Simulation summary

Within DFT-r2SCAN, bcc Mo (under biaxial strain of -0.8% in the (111) plane) is found to have a basal-plane ρλ of 6.122 10⁻¹⁶ Ω m², a ρλ product along [001] of 6.115 10⁻¹⁶ Ω m², an E_strained − E_unstrained of 2.803 meV/atom and an avg. in-plane stress (+ = tension) of -3.583 GPa.
Ca2LaNi (P4mm) was studied in DFT-r2SCAN, where its electrical resistivity at 300 K equals 42.6 μΩ-cm.
Within DFT-HSE06, B33 NiTi (-1.5% (001) biaxial strain, out-of-plane dimension fixed) (remark: without LO-TO splitting) is found to have a highest phonon wavenumber at q = 0 (without LO–TO splitting) of 277 cm-1.
Within PET-OMAD-S (machine-learned potential), AgAl4 (I4/mmm) is found to have a ΔHf of -0.03 eV atom⁻¹.
NbO (Pm-3m) (-0.5% uniaxial strain along [111]) was studied in DFT-r2SCAN, where its density of states within about 0.2 eV of the Fermi energy equals 0.333 states/eV per atom, its isotropically averaged Drude plasma energy equals 5.348 eV, its ab-plane unscreened plasma frequency equals 5.325 eV, its Drude ħω_p (c-axis component) equals 5.393 eV, its directionally averaged resistivity–mean free path product equals 11.24 10⁻¹⁶ Ω m² and its basal-plane ρλ equals 11.32 10⁻¹⁶ Ω m².
Fe2Bi2O7 (C2/m) was studied in PBEsol+SOC, where its magnetic moment per atom equals 0.54 μB per atom.
Within DFT-r2SCAN, KLiZnTe2 (P3m1) is found to have a theoretical lowest direct bandgap of 1.278 eV.
BaB2PbO6 (R-3) was studied in MACE-MPA-0 (machine-learned potential), where its elastic tensor component C44 equals 26.55 GPa, its Poisson's ratio (Voigt–Reuss–Hill average) equals 0.335, its longitudinal acoustic velocity (polycrystalline average) equals 4.809 km s⁻¹, its shear sound speed (polycrystalline) equals 2.394 km s⁻¹ and its elastic-constant Debye temperature TD equals 329.8 K.